[r2SCAN] LaRu2SiAs [I4mm, No. 107]: room-temperature resistivity = 25 μΩ·cm
[r2SCAN] BaMg2Au [R3m, No. 160]: room-temperature resistivity = 31 μΩ·cm